Simulation summary

## TlNdS2 (R-3m)
r2SCAN+rVV10 results
G: 27 GPa
Young's modulus: 68 GPa

## Ca$_3$HgO$_6$ (C2, monoclinic)
r2SCAN results
G: 19 GPa
Young's modulus: 54 GPa

## NiHf (Pnma, orthorhombic)
r2SCAN results
G: 39 GPa
Young's modulus: 108 GPa

## Nb2VC3 (P4/nmm)
PBEsol results
G: 212 GPa
Young's modulus: 519 GPa

## CaCuF4 (I4/mcm)
r2SCAN+rVV10 results
G: 39 GPa
Young's modulus: 103 GPa

## In2SbAs (P212121)
r2SCAN+rVV10 results
G: 18 GPa
Young's modulus: 48 GPa

## AlBiBa$_2$O$_6$ (Fm$\bar{3}$m, cubic)
r2SCAN+rVV10 results
G: 98 GPa
Young's modulus: 242 GPa

## InZn$_2$CdPt$_4$Ba$_4$ (P222, orthorhombic)
r2SCAN results
G: 13 GPa
Young's modulus: 35 GPa